Simulation summary

Within DD-PBE0 on HSE06 geometries, a silicon substitutional on gallium next to a manganese substitutional on gallium in wurtzite gallium mononitride (charge 0, spin 5/2, about Cs symmetry, nucleus: Ga with 4 N at 1.91 to 1.96 Å, 3.2 Å from the atom with the most spin, mean of 2 alike) (remark: the isotropic part lacks core polarization) is found to have an A_iso(⁶⁹Ga) of 8.60 MHz and an anisotropic part (A∥ − a_iso)/2 of the ⁶⁹Ga hyperfine interaction of 0.59 MHz.